Relaxed structures from a DFT study of interstitial O near the interface of Al2O3 on GaN(0001)

They can include metastable forms and reference structures, such as a clean host or a free molecule. Learned potentials proposed many of the starting structures, and made any amorphous part.

A periodic cell (Al52Ga75H4N75O80), relaxed in HSE06:
286
Lattice="11.4785 0 0 -0.4415 11.47 0 -0.3313 -0.3754 23.6772" pbc="T T T"
N 8.705 2.444 0.042
N 2.543 3.997 0.04
N 7.842 5.502 0.006
N 0.799 10.091 0.031
N 0.367 1.657 0.103
N 10.952 4.792 0.086
N 6.964 8.559 0.149
N 6.538 0.173 0.233
N 4.747 6.269 0.164
N 1.697 7.094 0.203
N 3.909 9.373 0.184
N 10.049 7.86 0.254
N 9.159 10.899 0.274
Ga 10.471 2.946 0.604
Ga 5.163 1.488 0.672
Ga 2.158 2.198 0.689
Ga 7.359 3.739 0.655
Ga 4.317 4.469 0.743
Ga 1.267 5.269 0.692
Ga 9.548 6.041 0.715
Ga 2.549 10.633 0.741
Ga 8.298 0.736 0.844
Ga 6.551 6.756 0.768
Ga 3.487 7.584 0.815
Ga 0.345 8.364 0.82
Ga 5.671 9.833 0.828
Ga 10.972 11.34 0.792
Ga 8.687 9.096 0.876
N 10.487 2.885 2.516
N 1.27 5.295 2.636
N 5.186 1.451 2.663
N 2.104 2.215 2.665
N 7.411 3.734 2.664
N 4.307 4.492 2.71
N 9.593 6.054 2.667
N 6.537 6.787 2.729
N 2.544 10.632 2.706
N 10.96 11.377 2.735
N 8.288 0.698 2.772
N 3.443 7.571 2.751
N 0.358 8.333 2.757
N 8.727 9.097 2.799
N 5.653 9.859 2.762
Ga 10.941 4.73 2.902
Ga 3.428 0.95 3.341
Ga 5.65 3.223 3.328
Ga 6.511 0.193 3.365
Ga 0.335 1.72 3.35
Ga 8.762 2.495 3.352
Ga 2.533 3.992 3.351
Ga 7.859 5.5 3.352
Ga 4.767 6.276 3.354
Ga 1.676 7.047 3.381
Ga 10.063 7.809 3.381
Ga 6.962 8.571 3.403
Ga 3.873 9.366 3.37
Ga 0.798 10.117 3.399
Ga 9.183 10.892 3.393
O 10.867 4.135 4.605
N 6.514 0.181 5.316
N 3.424 0.948 5.303
N 0.351 1.655 5.329
N 8.737 2.451 5.33
N 5.655 3.231 5.293
N 2.533 3.998 5.32
N 7.869 5.522 5.311
N 4.764 6.292 5.311
N 1.686 7.051 5.335
N 10.062 7.827 5.335
N 6.97 8.587 5.347
N 3.873 9.367 5.322
N 0.794 10.092 5.345
N 9.186 10.885 5.345
N 10.973 4.845 5.846
Ga 5.189 1.453 5.947
Ga 4.322 4.498 5.925
Ga 8.279 0.674 5.965
Ga 2.095 2.207 5.979
Ga 7.425 3.737 5.955
Ga 6.533 6.794 5.951
Ga 3.447 7.582 5.952
Ga 0.353 8.312 5.992
Ga 8.746 9.106 5.976
Ga 5.638 9.871 5.959
Ga 2.549 10.636 5.974
Ga -0.518 11.361 6
Ga 10.489 2.853 6.069
Ga 1.32 5.307 6.097
Ga 9.563 6.102 6.059
N 8.292 0.664 7.921
N 5.18 1.453 7.896
N 2.098 2.203 7.946
N 7.426 3.741 7.91
N 4.319 4.51 7.873
N 6.543 6.811 7.898
N 3.432 7.579 7.905
N 8.77 9.094 7.93
N 5.637 9.879 7.907
N 2.539 10.631 7.925
N -0.067 -0.108 7.96
N 10.515 2.905 8.024
N 9.592 6.051 7.996
N 0.354 8.307 7.951
N 1.259 5.276 8.053
Ga 5.644 3.236 8.506
Ga 4.77 6.3 8.494
Ga 6.984 8.615 8.519
Ga 3.871 9.367 8.542
Ga 6.512 0.199 8.556
Ga 3.427 0.934 8.585
Ga 8.726 2.439 8.578
Ga 2.591 3.969 8.581
Ga 10.909 4.739 8.575
Ga 7.835 5.528 8.59
Ga 1.692 7.074 8.62
Ga 10.073 7.807 8.624
Ga 0.799 10.079 8.621
Ga 9.197 10.881 8.587
Ga 0.364 1.647 8.668
N 5.637 3.259 10.432
N 4.785 6.321 10.419
N 6.489 0.248 10.503
N 3.404 0.929 10.543
N 8.734 2.451 10.51
N 2.611 3.972 10.537
N 7.811 5.533 10.546
N 6.995 8.667 10.452
N 3.858 9.378 10.484
N 9.222 10.889 10.536
N 10.878 4.744 10.565
N 1.705 7.039 10.595
N 10.079 7.766 10.571
N 0.81 10.021 10.588
N 0.357 1.631 10.658
Ga 1.226 5.217 11.01
Ga 10.478 2.93 11.15
Ga 7.39 3.721 11.071
Ga 4.386 4.558 11.085
Ga 6.514 6.874 11.081
Ga 3.499 7.591 11.098
Ga 8.776 9.116 11.108
Ga 5.636 9.923 11.062
Ga 8.278 0.666 11.187
Ga 5.155 1.524 11.165
Ga 2.134 2.212 11.231
Ga 2.546 10.618 11.212
Ga 9.54 6.022 11.279
Ga 0.347 8.246 11.28
Ga -0.504 11.269 11.309
H 8.3 0.602 12.726
O 1.095 5.033 12.845
O 6.593 7.396 12.842
O 4.813 1.936 12.936
O 7.315 3.377 12.891
O 4.772 4.779 12.931
O 3.895 7.51 12.896
O 9.079 8.973 12.937
O 5.339 9.994 12.879
O 1.839 2.463 13.068
O 10.393 3.007 13.091
O 9.037 6.143 13.143
O -0.239 10.708 13.104
O 2.564 10.845 13.101
O 0.231 7.861 13.186
Al 8.149 7.68 13.672
Al 5.6 3.304 13.751
Al 0.504 3.596 13.796
Al 5.305 8.384 13.811
Al 8.725 2.909 13.894
Al 4.036 6.075 13.925
Al 0.839 6.379 13.947
Al 4.175 10.889 13.936
Al 10.576 9.21 14.08
Al 1.135 11.148 14.316
Al 2.823 2.41 14.559
O 8.651 1.337 14.756
O -0.294 5.241 14.831
O 2.433 6.201 14.765
Al 9.336 5.744 14.919
O 6.972 8.625 14.859
O 5.524 0.474 15.011
O 4.115 3.59 15.006
O 4.257 9.421 14.975
O 5.09 6.866 15.066
O 9.644 7.629 15.113
O 0.413 0.793 15.177
O 3.028 0.756 15.237
O 6.649 2.981 15.235
O 8.972 4.026 15.19
O 0.714 9.64 15.245
O 9.449 10.252 15.226
Al 10.141 0.507 15.37
O 1.338 3.159 15.376
Al 7.016 1.175 15.588
O 7.53 5.949 15.668
Al 7.967 9.642 15.944
Al 6.506 7.328 16.128
Al 7.461 4.227 16.294
Al 4.494 0.839 16.498
Al 2.421 6.486 16.514
O 7.252 11.096 16.549
Al 0.616 1.974 16.641
Al -0.163 5.059 16.628
Al 4.35 3.956 16.734
Al 4.069 9.156 16.661
O 10.325 1.44 16.846
O 2.583 8.215 16.847
O 0.751 6.479 16.909
Al 0.979 9.105 16.894
O 9.732 5.827 16.967
Al 9.618 7.611 17.025
O 7.972 8.28 17.087
O 6.14 1.433 17.202
O 3.809 2.364 17.284
O 5.921 4.523 17.372
O 3.233 5.21 17.417
O 5.329 8.06 17.352
O 10.774 8.895 17.441
O -0.031 3.554 17.516
O 3.974 10.751 17.457
O 8.502 3.825 17.777
Al 9.561 2.466 18.023
Al 7.143 0.365 18.069
O 1.498 1.408 18.132
O 1.553 9.86 18.475
O 8.49 1.19 18.744
Al 9.058 5.361 18.697
Al 3.287 2.324 18.968
O 9.698 7.219 19.003
Al 5.068 7.69 19.065
Al 10.275 9.311 19.118
Al 1.531 -0.017 19.209
Al 5.881 4.652 19.197
O 5.905 10.796 19.245
O 8.681 10.123 19.346
O -0.631 11.025 19.309
Al 0.303 3.463 19.383
O 2.125 3.681 19.357
Al 2.932 5.321 19.369
O 4.644 6.027 19.416
O 3.741 8.82 19.423
Al 4.088 10.657 19.352
O 10.552 2.197 19.503
O 10.696 4.955 19.47
O 1.675 6.647 19.459
O 3.389 0.603 19.591
Al 1.941 8.451 19.649
Al 9.854 0.5 19.663
O 4.78 3.299 19.657
O 7.526 5.219 19.697
Al -0.193 6.67 19.804
O 6.489 8.107 19.942
Al 7.113 9.694 19.865
O 0.115 8.504 20.076
O 1.58 -0.272 21.136
O 6.702 2.097 21.288
O 0.531 3.623 21.301
O 3.047 5.139 21.293
O 3.976 10.626 21.318
O 9.298 0.631 21.387
O 3.405 2.28 21.53
Al 5.223 2.952 21.538
O 5.795 4.779 21.513
O 10.779 6.333 21.542
O 2.038 8.66 21.466
O 8.945 3.861 21.559
Al 7.59 5.139 21.632
O 7.245 9.761 21.633
Al 3.167 0.456 21.674
O 8.019 6.93 21.716
O 4.826 7.648 21.744
O 10.03 9.286 21.72
Al 8.31 2.132 21.844
Al 2.238 3.638 21.829
Al 0.478 9.602 21.762
Al 10.595 4.531 21.865
Al 6.629 8.076 21.888
Al 4.474 5.901 21.979
Al 3.663 9.011 22.006
Al 9.628 7.549 22.108
Al 8.763 10.491 22.134
H 0.083 1.201 22.766
H 6.24 -0.233 22.892
H 1.378 6.797 22.866
N 3.098 0.517 23.649
N 5.262 2.868 23.641

A periodic cell (Al52Ga75H4N75O80), relaxed in HSE06:
286
Lattice="11.4785 0 0 -0.4415 11.47 0 -0.3313 -0.3754 23.6772" pbc="T T T"
N 7.868 5.51 0.041
N 0.796 10.111 0.019
N 8.744 2.471 0.111
N 2.527 4.021 0.085
N 10.962 4.8 0.128
N 6.968 8.566 0.144
N 6.544 0.192 0.222
N 0.34 1.706 0.185
N 4.757 6.276 0.16
N 3.913 9.387 0.168
N 1.689 7.078 0.255
N 10.045 7.843 0.278
N 9.158 10.9 0.271
Ga 5.164 1.5 0.669
Ga 2.16 2.207 0.7
Ga 7.358 3.753 0.672
Ga 2.549 10.643 0.726
Ga 8.306 0.743 0.841
Ga 10.478 3.022 0.766
Ga 4.314 4.485 0.751
Ga 1.228 5.259 0.81
Ga 9.583 6.017 0.801
Ga 6.562 6.763 0.766
Ga 3.499 7.596 0.792
Ga 0.339 8.384 0.806
Ga 5.678 9.847 0.808
Ga 10.966 11.357 0.785
Ga 8.689 9.096 0.875
N 5.192 1.462 2.659
N 2.112 2.215 2.67
N 10.502 2.985 2.715
N 7.398 3.747 2.674
N 4.303 4.507 2.717
N 6.54 6.8 2.728
N 3.467 7.596 2.721
N 0.351 8.373 2.731
N 5.67 9.878 2.742
N 2.548 10.642 2.69
N 10.951 11.4 2.724
N 8.296 0.705 2.766
N 1.232 5.289 2.771
N 9.625 6.029 2.755
N 8.732 9.104 2.799
Ga 3.441 0.95 3.332
Ga 5.642 3.235 3.336
Ga 4.768 6.291 3.347
Ga 1.69 7.095 3.311
Ga 3.893 9.393 3.347
Ga 6.518 0.205 3.358
Ga 0.352 1.714 3.358
Ga 8.724 2.495 3.361
Ga 2.55 3.983 3.365
Ga 10.94 4.752 3.394
Ga 7.851 5.514 3.363
Ga 10.073 7.821 3.378
Ga 6.965 8.583 3.395
Ga 0.798 10.149 3.386
Ga 9.184 10.898 3.391
N 1.811 7.508 5.189
N 6.533 0.21 5.306
N 3.453 0.93 5.289
N 0.338 1.72 5.32
N 8.702 2.456 5.316
N 5.638 3.246 5.297
N 2.555 3.91 5.322
N 10.88 4.67 5.339
N 7.871 5.526 5.316
N 4.768 6.296 5.303
N 10.089 7.817 5.33
N 6.979 8.593 5.34
N 3.945 9.451 5.292
N 0.78 10.229 5.325
N 9.185 10.888 5.342
Ga 5.199 1.462 5.948
Ga 4.301 4.511 5.942
Ga 6.55 6.796 5.947
Ga 3.572 7.682 5.933
Ga 11.374 -0.038 6.003
Ga 8.283 0.678 5.964
Ga 2.125 2.127 5.982
Ga 10.438 2.91 5.991
Ga 7.402 3.75 5.954
Ga 9.645 6.028 5.981
Ga 0.302 8.484 5.992
Ga 8.752 9.093 5.968
Ga 5.681 9.912 5.958
Ga 2.565 10.638 5.967
Ga 1.113 4.819 6.162
O 1.377 6.588 6.198
N 8.286 0.653 7.915
N 5.177 1.445 7.896
N 2.1 2.154 7.944
N 7.413 3.734 7.904
N 4.299 4.498 7.883
N 9.616 6.009 7.928
N 6.54 6.805 7.891
N 3.445 7.572 7.87
N 0.332 8.353 7.939
N 8.762 9.081 7.918
N 5.635 9.876 7.904
N 2.539 10.613 7.916
N -0.08 -0.096 7.956
N 10.489 2.915 7.952
N 1.171 5.081 8.107
Ga 1.651 6.989 8.418
Ga 5.636 3.229 8.508
Ga 4.762 6.291 8.486
Ga 6.977 8.609 8.512
Ga 3.862 9.349 8.541
Ga 6.508 0.191 8.559
Ga 3.433 0.902 8.594
Ga 0.343 1.658 8.648
Ga 8.715 2.429 8.556
Ga 2.596 3.904 8.618
Ga 7.841 5.525 8.56
Ga 10.071 7.785 8.584
Ga 0.795 10.089 8.629
Ga 9.192 10.868 8.579
Ga 10.846 4.697 8.653
N 5.635 3.246 10.432
N 4.779 6.305 10.408
N 6.988 8.659 10.442
N 6.485 0.235 10.502
N 3.402 0.91 10.548
N 8.733 2.439 10.49
N 7.808 5.527 10.522
N 1.689 7.004 10.494
N 10.065 7.742 10.536
N 3.85 9.36 10.478
N 9.217 10.876 10.526
N 0.345 1.627 10.645
N 2.616 3.944 10.559
N 10.847 4.723 10.606
N 0.806 10.013 10.587
Ga 1.22 5.204 10.984
Ga 7.391 3.712 11.057
Ga 4.386 4.546 11.089
Ga 6.504 6.866 11.066
Ga 3.466 7.564 11.057
Ga 8.774 9.098 11.088
Ga 5.626 9.909 11.057
Ga 8.275 0.654 11.177
Ga 5.152 1.512 11.167
Ga 2.127 2.19 11.238
Ga 10.464 2.906 11.173
Ga 0.35 8.21 11.219
Ga 2.542 10.598 11.217
Ga 9.523 6.017 11.288
Ga -0.511 11.257 11.301
H 8.31 0.605 12.716
O 1.099 5.024 12.83
O 6.58 7.395 12.828
O 4.814 1.924 12.938
O 7.317 3.37 12.88
O 4.771 4.772 12.933
O 3.875 7.499 12.867
O 9.077 8.96 12.918
O 5.324 9.994 12.872
O 1.83 2.443 13.073
O 10.39 2.991 13.104
O 9.018 6.14 13.142
O 0.23 7.848 13.146
O -0.248 10.711 13.1
O 2.556 10.843 13.102
Al 5.6 3.297 13.749
Al 8.135 7.68 13.66
Al 0.504 3.594 13.794
Al 5.285 8.382 13.796
Al 8.716 2.906 13.9
Al 4.026 6.075 13.91
Al 0.838 6.375 13.924
Al 4.167 10.895 13.937
Al 10.573 9.201 14.059
Al 1.127 11.139 14.31
Al 2.82 2.402 14.561
O 8.65 1.332 14.754
O -0.294 5.242 14.822
O 2.426 6.2 14.756
O 6.967 8.625 14.848
Al 9.333 5.747 14.917
O 5.527 0.469 15.015
O 4.116 3.576 15.008
O 5.08 6.871 15.05
O 4.248 9.421 14.969
O 9.645 7.63 15.104
O 0.416 0.784 15.183
O 3.035 0.75 15.239
O 6.656 2.979 15.228
O 8.971 4.029 15.189
O 0.709 9.625 15.232
O 9.444 10.248 15.21
Al 10.142 0.503 15.367
O 1.337 3.156 15.375
Al 7.019 1.172 15.589
O 7.522 5.948 15.665
Al 7.965 9.641 15.932
Al 6.498 7.33 16.116
Al 7.461 4.227 16.294
Al 4.496 0.841 16.502
Al 2.418 6.488 16.506
O 7.257 11.094 16.55
Al 0.613 1.972 16.642
Al -0.166 5.06 16.624
Al 4.348 3.958 16.733
Al 4.065 9.158 16.657
O 10.321 1.441 16.84
O 2.579 8.216 16.844
O 0.749 6.479 16.909
Al 0.974 9.104 16.888
O 9.729 5.831 16.96
Al 9.616 7.614 17.018
O 7.969 8.281 17.078
O 6.146 1.433 17.203
O 3.816 2.367 17.296
O 5.322 8.056 17.346
O 5.922 4.519 17.375
O 3.237 5.218 17.413
O 10.768 8.901 17.438
O -0.034 3.553 17.513
O 3.974 10.752 17.459
O 8.505 3.826 17.776
Al 9.567 2.469 18.024
Al 7.152 0.367 18.069
O 1.495 1.404 18.126
O 1.55 9.863 18.471
Al 9.063 5.364 18.697
O 8.496 1.192 18.75
Al 3.302 2.334 18.983
O 9.697 7.223 19.001
Al 5.067 7.688 19.062
Al 10.27 9.311 19.117
Al 1.527 -0.013 19.206
Al 5.893 4.647 19.201
O 5.906 10.801 19.245
O -0.635 11.027 19.315
Al 0.306 3.474 19.387
O 2.13 3.688 19.35
Al 2.928 5.329 19.372
O 4.648 6.022 19.422
O 3.743 8.823 19.425
O 8.68 10.128 19.36
Al 4.088 10.663 19.352
O 10.557 2.204 19.508
O 10.707 4.965 19.454
O 1.675 6.652 19.462
O 3.391 0.614 19.596
Al 1.938 8.456 19.646
Al 9.857 0.51 19.678
O 4.805 3.288 19.678
O 7.537 5.21 19.707
Al -0.196 6.672 19.81
O 6.491 8.107 19.936
Al 7.11 9.696 19.864
O 0.111 8.508 20.076
O 1.581 -0.267 21.131
O 0.538 3.635 21.314
O 3.048 5.144 21.302
O 3.976 10.638 21.314
O 9.312 0.639 21.409
O 6.733 2.113 21.352
O 3.402 2.298 21.548
O 5.809 4.786 21.531
O 2.037 8.667 21.463
Al 5.239 2.96 21.56
O 8.967 3.869 21.59
Al 7.606 5.138 21.65
O 10.783 6.327 21.554
O 7.239 9.764 21.632
Al 3.164 0.469 21.669
O 8.018 6.928 21.721
O 4.828 7.653 21.74
O 10.025 9.27 21.733
Al 0.475 9.607 21.753
Al 8.347 2.147 21.901
Al 2.236 3.656 21.869
Al 10.611 4.532 21.918
Al 6.631 8.076 21.885
Al 4.482 5.906 21.975
Al 3.664 9.019 21.991
Al 9.625 7.534 22.131
Al 8.763 10.484 22.13
H -0.012 1.314 22.843
H 6.247 -0.208 22.88
H 1.349 6.712 22.913
N 3.096 0.53 23.646
N 5.26 2.883 23.653
